At the PET-MAD-S 1.6 (machine-learned potential) level, InGaBSb3 (space group Imm2) shows a VRH shear modulus G of 30.92 GPa, a Young's modulus E in the Hill approximation of 78.74 GPa, a νH of 0.273, an empirical-model Hv of 4.669 GPa, a polycrystalline longitudinal elastic wave velocity vl of 4.128 km/s and a vt (polycrystal) of 2.305 km/s.
According to HSE06+D3, a 2D sheet of TaVMo2O11 (space group R3m, no. 160) (1 layer) (remark: doubtful) has an ionization potential of 9.90 eV.
According to GGA-PBEsol, Sc4RhPt2Zn (space group R-3m) has a lowest ω_opt(Γ) (< 0 if imaginary) of 62.56 cm-1.
According to r²SCAN+D3(BJ), a 2D sheet of BiSb3SeTe5 (space group Cm, no. 8) (2 layers) (remark: doubtful) has an ionization potential of 4.78 eV.
At the BEEF-vdW level, LaAg3Al (space group I4mm, no. 107) shows an electronic DOS in a window of about ±0.4 eV centered on the Fermi energy of 0.755 states/eV per atom.
At the HSE level, a B atom occupying a C lattice site (BC) (next to 4 Si) in Ta2TiSi2C5 (space group P3m1, no. 156) (1 in 15) shows an electronic DOS in a window of about ±0.4 eV centered on the Fermi energy of 0.185 states/eV per atom.
According to EV93, a neutral Zr vacancy (15-fold site) in Zr3AlO (space group Cmcm) (30-atom cell) has an electronic DOS in a window of about ±0.4 eV centered on the Fermi energy of 0.654 states/eV per atom.
According to HSEsol, a film, in (110) orientation, of MgTiCuIn (about 11 Å thick, with Ga for the outermost In) has a calculated electronic band gap of 0.00 eV.
At the WC level, β-K2SO4-type Ba2SiO4 (remark: doubtful: it includes the strain energy of another functional's geometry) shows a ΔHf of -3.02 eV/atom. As measured, it has a formation enthalpy of -2284.9 kJ/mol (298 K).
According to optB88-vdW, an I atom occupying a Se lattice site (ISe) (next to 3 Cu and 3 Hf) in Cu2HfSe3 (space group P-1, no. 2) (1 in 12) (remark: doubtful: it includes the strain energy of another functional's geometry) has an energy of substitution of 1.35 eV.
According to HSE03, the (110) CoPtZn2 surface (space group Fm-3m, no. 225) (4.2 Å film) has an electronic DOS in a window of about ±0.2 eV centered on the Fermi energy of 0.316 states/eV per atom, a spin polarisation in the vicinity of the Fermi level of 3.31 % and a maximum spin magnetic moment on a single atom of 1.998 μ_B.
At the SCAN+rVV10 level, SrCa2Te3 (space group Immm, no. 71) (remark: doubtful: it includes the strain energy of another functional's geometry) shows a ΔHf of -1.87 eV/atom.
According to HSE, Pb2SnSe3 (space group C2/m, no. 12) has an a-axis lattice constant of 22.48 Å, a unit-cell parameter b of 4.325 Å, a unit-cell edge length c of 7.500 Å, a density of 7.439 g/cm³, a nearest-neighbor distance averaged over all atoms of 3.035 Å and a conventional unit cell angle β of 109.5 degrees.
According to vdW-DF2, the (110) CoNiZn2 surface (space group Fm-3m, no. 225) (4.0 Å film) has a vacuum work function of 3.79 eV.
According to MACE-MPA-0+D3(BJ) (machine-learned potential), YLuZn2P2O2 (space group P2/m, no. 10) has a B0 of 110 GPa.
According to r²SCAN, the (010) CsBC2F8 surface (space group P21/m, no. 11) (11.3 Å film) has a surface energy of 0.10 J m⁻².